formula, method, remark, cell length a [Å], lattice constant c [Å], mean nearest-neighbour (NN) spacing [Å], minimum distance from In to its nearest neighbors [Å], distance from In to its farthest first-shell neighbor [Å], expt.
bct In, r2SCAN, "doubtful: the k-mesh, or the interpolation on it, may be too coarse", 3.288, 4.848, 3.288, 3.288, 3.359, "a = 4.594 Å (face-centred tetragonal, face-centred tetragonal cell)"